PbMn2I6 (C2/m, monoclinic), nanosheet, 1L by HSE06+D3 => maximum local spin moment 4.556 μB
Zr2Sn4S5ClSe6 (Pm, monoclinic), near pair by mBEEF (remark: doubtful: it includes the strain energy of another functional's geometry) => pair binding energy (negative = bound) -0.081 eV
K5SrNa2Ag4As4 (P1), middle pair by r2SCAN (remark: doubtful: the reference from which the result counts may be unsound) => pair binding energy (negative = bound) -0.051 eV
KCu4S3 (P4/mmm), Y substituting for K, 1 in 4 by PBEsol => N(E) within ~0.4 eV of EF 0.321 states/eV per atom
Bi2SeO6 (Ccce, orthorhombic), (110) surface plane, film 10.7 angstroms in thickness by HSE06 => IP 7.43 eV
Ge3C5 (Cm, monoclinic) by LDA => E_f 0.76 eV atom⁻¹
Hf2Br5I (Amm2, orthorhombic) by HSE12s => calculated electronic band gap 0.58 eV
Li2SrAsH (Cmcm, orthorhombic), (100) surface plane, film 8.4 angstroms in thickness by PBEsol => CBM depth below vacuum 2.30 eV